Computed values

ordered Ga0.25Al0.75N (Cm), lead incorporated on the aluminum sublattice (Pb_Al) (site 2 of 3), 16.7% lead, +2.4% biaxial epitaxial strain on (001), i.e. {10-11} referred to the hexagonal parent cell
functional: DFT-PBEsol
lattice constant a: 11.77 Å
lattice constant b: 3.205 Å
lattice constant c: 5.545 Å
mean distance from the doped site to its 4 nearest neighbours: 2.213 Å
change in volume per atom: 4.462 %

IrO4Ti (Cmmm), nitrogen incorporated on the oxygen sublattice (N_O) (next to 2 Ir and 1 Ti), x_N = 6.25%
functional: DFT (r2SCAN)
lattice constant a: 6.434 Å
lattice constant b: 6.493 Å
lattice constant c: 3.058 Å
mean distance from the doped site to its 3 nearest neighbours: 1.959 Å
change in volume per atom: 0.446 %

N4NbZr3 (Cmmm), sulfur incorporated on the nitrogen sublattice (S_N) (next to 1 Nb and 5 Zr), substitution level 1/16
functional: DFT-PBEsol
lattice constant a: 6.424 Å
lattice constant b: 9.107 Å
lattice constant c: 3.224 Å
mean distance from the doped site to its 6 nearest neighbours: 2.454 Å
change in volume per atom: 3.024 %

AlInN3Sc (Cc), zinc incorporated on the aluminum sublattice (Zn_Al), substitution level 1/6
functional: DFT-PBE
lattice constant a: 10.33 Å
lattice constant b: 5.948 Å
lattice constant c: 5.320 Å
mean distance from the doped site to its 4 nearest neighbours: 2.033 Å
change in volume per atom: 0.871 %